Simulation summary

1. AlIn3Sb2Te6 [C2/m, No. 12]: GAM (remark: doubtful: it relaxed to a cell whose proportions differ from the given one's by over 8%) mixing energy relative to InSbTe2 and InAlTe2 in the R-3m structure 5.961 meV/atom